{"formula": "FeCrO3", "sg": "R-3", "xc": "HSE06", "HSE06 BTE mean free path Λ50 at 50% thermal conductivity accumulation at 300 K [nm]": 59.1, "HSE06-BTE ratio of four-phonon to total scattering for heat-conducting modes at T = 300 K [%]": 4.8}
{"formula": "BiO7Sr4", "sg": "P21", "xc": "HSE06", "HSE06 BTE mean free path Λ50 at 50% thermal conductivity accumulation at 300 K [nm]": 20.5, "HSE06-BTE ratio of four-phonon to total scattering for heat-conducting modes at T = 300 K [%]": 6.0}
{"formula": "KZnGa3P4", "sg": "P3m1", "xc": "HSE06", "HSE06 BTE mean free path Λ50 at 50% thermal conductivity accumulation at 300 K [nm]": 33.9, "HSE06-BTE ratio of four-phonon to total scattering for heat-conducting modes at T = 300 K [%]": 10.8}
{"formula": "alpha-Gd2O7Si2", "xc": "HSE06", "HSE06 BTE mean free path Λ50 at 50% thermal conductivity accumulation at 300 K [nm]": 8.1, "HSE06-BTE ratio of four-phonon to total scattering for heat-conducting modes at T = 300 K [%]": 10.2}